DFT results

formula, space group, case, method, result
SnCdLi2S4, No. 121, -, PBEsol+D3(BJ), formation energy per atom -1.05 eV/atom
MoSiGe, No. 153, "+1.5% biaxial strain in the (0001) plane, other dimensions held", HSE06, computed band-gap energy 0.50 eV